Computed values

| Crystal | Method | Closest atomic contact across the interface [Å] | Interfacial dipole shift [eV] |
|---|---|---|---|
| cubic VH2(111)/hexagonal K3Sb(0001) junction | r2SCAN+rVV10 | 2.95 | 2.12 |
| Fm-3m Ag(100) on C2/m Al2O3(100) | r2SCAN+rVV10 | 2.69 | 1.08 |
| C49 ZrSi2(010)/orthorhombic CaMnO3(010) junction | r2SCAN+rVV10 | 2.13 | -1.95 |
| Pm-3m TiRu(110) on Pm-3m BaSnO3(100) | r2SCAN+rVV10 | 1.93 | 0.491 |
| 1T-PdTe2(0001)/cubic ScPdSb(110) junction | r2SCAN+rVV10 | 2.69 | 0.781 |
| body-centered tetragonal In(110)/cubic RbBr(100) junction | r2SCAN+rVV10 | 4.14 | 0.635 |
| P63/mmc PtSn(10-10) on Fm-3m LiF(100) | r2SCAN+rVV10 | 2.70 | 1.10 |
| P-3m1 Ag2F(10-10) on P4/nmm LaCuOS(101) | r2SCAN+rVV10 | 2.24 | 2.22 |